Sn2PbBaO6 in Pmm2, orthorhombic, -4.5% biaxial strain in the (010) plane, other dimensions held by PBEsol => E_strain 73.51 meV atom⁻¹, average in-plane stress (σxx + σyy)/2 (tensile > 0) -20.99 GPa
A15 AuZr3 in Pm-3n, cubic, -1% biaxial strain in the (110) plane by EAM (force field) => E_strain 1.111 meV atom⁻¹, average in-plane stress (σxx + σyy)/2 (tensile > 0) -0.774 GPa
Ga3In2As4Sb in I-4m2, tetragonal, -1% uniaxial strain along [100] by PET-OMAD-S (machine-learned potential) => E_strain 0.549 meV atom⁻¹, uniaxial normal stress (compression negative) -0.695 GPa
polar orthorhombic hafnia in Pca2_1, orthorhombic, -2.25% uniaxial strain along [001], other dimensions held by PBEsol (remark: doubtful: two programs disagree under PBEsol) => E_strain 6.732 meV atom⁻¹
Ba3SrNb2O9 in P63/mmc, +3% biaxial strain in the (0001) plane, other dimensions held by PBEsol => E_strain 18.00 meV atom⁻¹, average in-plane stress (σxx + σyy)/2 (tensile > 0) 5.867 GPa
NiCo2Fe5 in I4/mmm, tetragonal, -1% biaxial strain in the (001) plane by EAM (force field) => E_strain 0.922 meV atom⁻¹, average in-plane stress (σxx + σyy)/2 (tensile > 0) -1.266 GPa
CuRhLu2Ge4 in Amm2, orthorhombic, -3% uniaxial strain along [010] by MACE-MPA-0 (machine-learned potential) => E_strain 1.261 meV atom⁻¹, uniaxial normal stress (compression negative) -0.831 GPa
ScLu3Ge4 in Cm, monoclinic, -1% biaxial strain in the (010) plane by PBEsol => E_strain 2.529 meV atom⁻¹, average in-plane stress (σxx + σyy)/2 (tensile > 0) -2.056 GPa
Ni4CuCo3 in Cm, monoclinic, -3% biaxial strain in the (001) plane by EAM (force field) => E_strain 22.55 meV atom⁻¹, average in-plane stress (σxx + σyy)/2 (tensile > 0) -11.26 GPa
silicon monosulfide (SiS) in Cmc2_1, orthorhombic, +0.75% uniaxial strain along [100] by r2SCAN+D3(BJ) => E_strain 0.682 meV atom⁻¹, uniaxial normal stress (compression negative) 1.287 GPa
ordered Hg0.5Zn0.5Se in Cm, monoclinic, +1.5% uniaxial strain along [11-20], other dimensions held by Stillinger-Weber (force field) => E_strain 1.787 meV atom⁻¹, uniaxial normal stress (compression negative) 1.536 GPa
SnHgCu2SSe3 in Cm, monoclinic, -0.5% uniaxial strain along [001] by PBEsol => E_strain 0.126 meV atom⁻¹, uniaxial normal stress (compression negative) -0.308 GPa
Fe3Pd3Pt2Ni2 in Pm, +5.4% shear strain between [100] and [010] by SevenNet-l3i5 (machine-learned potential) => E_strain 6.554 meV atom⁻¹, stress in shear 2.801 GPa
Al3Ga3Sb2PAs3 in Cm, monoclinic, +1.5% uniaxial strain along [100] by PET-MAD-S 1.6+D3(BJ) (machine-learned potential) => E_strain 1.598 meV atom⁻¹, uniaxial normal stress (compression negative) 1.462 GPa
tetragonal barium tungstate, -3.6% uniaxial strain along [001] by PBEsol => E_strain 4.458 meV atom⁻¹, uniaxial normal stress (compression negative) -2.142 GPa
CoMn2Si3 in Cmmm, orthorhombic, +1.5% uniaxial strain along [100] by PBEsol (remark: doubtful) => E_strain 2.344 meV atom⁻¹